Computed values

- pristine Cu(100), ordered monolayer of the phosphonic acid C12H27O3P (R-PO(OH)2 → RPO3* + H2, R = dodecyl), surface density 3.94 molecules per nm², 1 in each cell: optB88-vdW on rev-vdW-DF2 geometries (remark: not checked against measurements; noisy by about 0.05 eV) Φ_bare 4.84 eV